## CdTe (space group F-43m), in tension along [100], other stresses relaxed
DFT-r2SCAN results
remark: past the first instability in r2SCAN
min. Cd-Te distance at max. stress (neighbors defined at zero strain): 3.12 Å
d_max(Cd–Te) at peak stress over pairs that are neighbors at zero strain: 3.12 Å